Computed values

rev-vdW-DF2 predicts that the reaction MoO(OH)Br2* → MoOBr2* + OH* on Si-terminated Mo5Si3(110) has a Mo–O distance in the transition state, breaking bond of 3.34 Å, an absolute value of the transition-state imaginary frequency, frozen slab of 208 cm^-1, a net QTAIM charge on the adsorbate in the transition state of -1.92 e and a ZPE correction to E$_{a}$,fwd of -0.05 eV.
rev-vdW-DF2 predicts that the reaction MoO2(acac)2* + H* → MoO2(acac)* + Hacac* on Mo(321) precovered with 7.8 H per nm² (1.67 nm² cell, Hacac: acetylacetone (enol), acac: acetylacetonate) (remark: the barrier may be far too high, as the path may not begin at the reactant's lowest pose; DFT didn't follow the whole path) has a Mo–O distance in the transition state, breaking bond of 2.00 Å, an O···H distance in the TS geometry (bond making) of 2.25 Å, an absolute value of the transition-state imaginary frequency, frozen slab of 144 cm^-1, a net QTAIM charge on the adsorbate in the transition state of -2.74 e and a ZPE correction to E$_{a}$,fwd of 0.06 eV.